According to r2SCAN meta-GGA, a two-dimensional crystal of TiBr2 (uniaxially strained by +2.4% along a shortest lattice vector, transverse dimensions unchanged) has a ⟨dNN⟩ of 2.603 Å, a thickness t measured between outermost atomic centres of 3.758 Å, a minimum first-shell distance around Br of 2.577 Å and a longest center-to-vertex distance in the Br coordination polyhedron of 2.854 Å.
According to r2SCAN meta-GGA, In2GaTe2Se (Immm) (+3% axial strain along [010] at fixed cross-section) has a ⟨dNN⟩ of 2.926 Å, a minimum first-shell distance around Ga of 2.953 Å and a longest center-to-vertex distance in the Ga coordination polyhedron of 3.146 Å.
According to DFT (PBE), Be4CuAl (F-43m) (ε_biax = -4.5% in the (110) plane, all other strains zero) has a ⟨dNN⟩ of 2.195 Å, a minimum first-shell distance around Cu of 2.419 Å and a longest center-to-vertex distance in the Cu coordination polyhedron of 2.617 Å.
At the DFT (PBE) level, B2NAs (Cm) (constrained to the B2NP lattice) shows a ⟨dNN⟩ of 1.610 Å and an avg. NN distance at the As site (4 neighbors) of 1.968 Å.
At the DFT (PBE) level, α-GaN (+2% axial strain along [1-100] at fixed cross-section) shows a ⟨dNN⟩ of 1.980 Å, a minimum first-shell distance around N of 1.980 Å and a longest center-to-vertex distance in the N coordination polyhedron of 1.988 Å.
At the DFT (PBE) level, LaAgOS (P3m1) (+4.5% shear strain between [1-100] and [0001]) shows a ⟨dNN⟩ of 2.425 Å, a minimum first-shell distance around Ag of 2.426 Å and a longest center-to-vertex distance in the Ag coordination polyhedron of 2.427 Å.
At the DFT (PBEsol) level, Co2InCu (Cm) (constrained to the Co2AgCu lattice) shows a ⟨dNN⟩ of 2.461 Å and an avg. NN distance at the In site (12 neighbors) of 2.629 Å.
According to DFT (PBE), LaBi (Fm-3m) (on the lattice of LaSb) has a ⟨dNN⟩ of 3.273 Å and an avg. NN distance at the Bi site (6 neighbors) of 3.273 Å.
According to DFT-LDA, a two-dimensional crystal of Bi3N4 has a ⟨dNN⟩ of 2.292 Å, a thickness t measured between outermost atomic centres of 7.952 Å, an a-axis length of 3.485 Å and an average first-shell bond length around the N site of 2.426 Å.
According to r2SCAN meta-GGA, InB5P2Sb4 (P3m1) (constrained to the InB5As2Sb4 lattice) has a ⟨dNN⟩ of 2.199 Å and an average first-shell bond length around the P site of 2.137 Å.
At the DFT (PBE) level, WTiV2O8 (Pm) (shear strain of +1.8% between the [010] and [001] directions) shows a ⟨dNN⟩ of 1.920 Å, a minimum first-shell distance around W of 1.893 Å and a longest center-to-vertex distance in the W coordination polyhedron of 2.019 Å.
According to DFT-LDA, Ge9Si (R3m) (shear strain of +2.25% between the [1-100] and [0001] directions) has a ⟨dNN⟩ of 2.417 Å, a minimum first-shell distance around Ge of 2.386 Å and a longest center-to-vertex distance in the Ge coordination polyhedron of 2.442 Å.